Computed values

interstitial H atom in the vicinity of the a-Hf0.5Zr0.5O2/a-SiO2 interface, on the a-Hf0.5Zr0.5O2 side, 4.5 Å from interface 1, bonds: 1 O at charge +2, 1 Hf and 1 Zr at charge -2 / hybrid DFT (HSE06) (remark: one site in one model; the H stays a proton, with its electrons on the stack's own atoms; this method missed its lab check) / isotropic Zr-91 hyperfine coupling of the atom with the most spin (charge state 0): 51.6 MHz
oxygen vacancy near the a-ZrO2/a-Al2O3 interface, z = 4.2 Å into a-ZrO2 (z = 0 at interface 1), bonding neighbors: 3 Zr / hybrid DFT (HSE06) (remark: one site in one model; this method missed its lab check) / isotropic Zr-91 hyperfine coupling of the atom with the most spin (charge state +1): -49.6 MHz
V_O near the interfaces of a Hf0.5Zr0.5O2/SiO2 bilayer on Si(001), 4.7 Å into the amorphous Hf0.5Zr0.5O2 from interface 3, the second interface of SiO2 with Hf0.5Zr0.5O2, at a site bonded to 2 Hf + 1 Zr / hybrid DFT (HSE06) (remark: one site in one model; this method missed its lab check) / isotropic Zr-91 hyperfine coupling of the atom with the most spin (charge state +1): -479.3 MHz
interstitial-type H defect near the interface of a monoclinic ZrO2(001) layer on non-crystalline SiO2, at a depth of 4.7 Å from interface 1 in m-ZrO2, coordination 1 O at q = +1, 3 Zr at q = -1 / hybrid DFT (HSE06) (remark: one site in one model; the H stays a proton, with its electrons on the stack's own atoms; this method missed its lab check) / isotropic Zr-91 hyperfine coupling of the atom with the most spin (charge state 0): 33.9 MHz